DFT results

Q: What does dielectric-dependent range-separated hybrid r²SCAN give for an adatom of H on free-standing monolayer MoS2 (2H) under 2% biaxial tension (remark: a charge is only barely stable; such values missed their lab check)?
A: The (−/0) acceptor level above the valence band is 2.17 eV, the (−/0) acceptor level below the conduction band is 0.06 eV and the ε(0/-1) vs. vacuum is -4.33 eV.